| compound | space group | case | functional | net spin moment of the cell [μB] |
|---|---|---|---|---|
| PtMn | P4/mmm | Si substituting for Pt, 1 in 16 | rVV10 | 0.000 |